crystal & symmetry & case & functional & remark & result & expt. \\
\hline
L12 Rh$_3$Ta & - & - & PBEsol+DMFT & - & largest lasting moment of a d shell in the paramagnet 0.037 μB; largest instantaneous moment of a d shell 1.262 μB & - \\
tetragonal intermetallic Ta$_4$Rh$_5$In & P4/mmm, no. 123 & (110) surface, t$_{film}$ = 8.1 Å & WC & - & theoretical band gap 0.0 eV & - \\
cubic BaSnO3 & Pm-3m & Mg substituting for Sn, 1 in 8 & r²SCAN & - & theoretical widest gap near the Fermi level 2.152 eV; theoretical gap between filled and empty levels 0.000 eV & undoped BaSnO3 (cubic perovskite, Pm-3m): band gap = 2.99 eV (single crystal, 297 K, indirect, optical transmission) \\
2H-copper aluminum oxide & P6$_3$/mmc, no. 194 & Au incorporated on the Al sublattice, substitution level 1/8 & r²SCAN & - & lattice constant a 2.910 Å; lattice constant c 11.33 Å; mean distance from the doped site to its 6 nearest neighbours 2.135 Å; change in volume per atom 4.988 % & - \\
monoclinic aluminum gallium sulfide (Al$_3$GaS$_6$) & Cm, no. 8 & - & HSE & doubtful: it includes the strain energy of another functional's geometry & energy of mixing from Ga2S3 and Al2S3 in the I41md structure 1.187 meV/atom & - \\
tetragonal tantalum tungsten molybdenum nitride (Ta$_2$WMo$_3$N$_4$) & P4mm, no. 99 & (110) surface, t$_{film}$ = 4.2 Å & GGA-PBEsol & - & surface energy 2.2 J/m² & - \\
δ′-dititanium nitride & - & (101) surface, t$_{film}$ = 3.7 Å & GGA-PBEsol & - & theoretical band gap 0.0 eV & - \\
Al3P2As & Pm & neutral P-on-Al antisite (site 3 of 6), 48-atom cell, from the pure elements & r²SCAN & - & defect formation energy 3.5 eV & - \\
trigonal Pt$_3$TeS$_2$Se$_3$ & P3m1, no. 156 & neutral Se-site vacancy (site 3 of 3), 36 atoms/cell & GFN1-xTB (tight binding) & - & density of states within about 0.4 eV of the Fermi level 0.368 states/eV per atom & - \\
MoVW2Se8 & P2 & - & r²SCAN+rVV10 & - & mean distance from W to its 6 nearest neighbours 2.544 Å & - \\
TiTaCo2Al4 & Pmm2 & Nb substituting for Ta, 1 in 4 & PET-OMat-S (machine-learned potential) & - & substitution energy -0.2 eV & - \\
NiAl2O4 & I41/amd & Pd substituting for Al, 1 in 8 & vdW-DF-C09 & doubtful: it includes the strain energy of another functional's geometry & substitution energy 6.8 eV & - \\
monoclinic magnesium cadmium selenide (Mg$_2$Cd$_3$Se$_5$) & Cm, no. 8 & - & HISS & - & theoretical widest gap near the Fermi level 2.597 eV; theoretical gap between filled and empty levels 2.597 eV & - \\
Ba2CuO4 & I4/mmm & neutral O vacancy (next to 1 Cu), 35-atom cell, from the pure elements & GGA-PBEsol & - & defect formation energy 0.6 eV & - \\
orthorhombic PdRb$_2$F$_3$Cl & Amm2, no. 38 & neutral Pd interstitial, 28 atoms/cell & DD-r²SCANH & doubtful & theoretical widest gap near the Fermi level 3.979 eV & - \\
monoclinic Zn$_2$CdS$_2$Se & Cm, no. 8 & Hg incorporated on the Cd sublattice (next to 4 S), substitution level 1/6 & r²SCAN & - & lattice constant a 6.895 Å; lattice constant b 3.981 Å; lattice constant c 19.82 Å; mean distance from the doped site to its 4 nearest neighbours 2.535 Å; change in volume per atom 0.119 % & - \\